Crystal & System & Method & Remark & Al 2p3/2 XPS binding energy on the vacuum scale with single-line experimental calibration [eV] \\
\hline
bare (1-102) surface of α-Al$_2$O$_3$ & surface Al atom (bonded to 6 O; 1.7 Å below the surface's top heavy atom; one of 10 alike) & PBEsol ΔSCF on r2SCAN+rVV10 geometries & its calibration, in a metal, may not carry over & 79.15 \\